Computed values

crystal  symmetry  system  method  computed band gap [eV]
Ba<sub>2</sub>SrPbSe<sub>4</sub>  P2/m  +2.25% (001) biaxial strain  DFT-LDA  2.1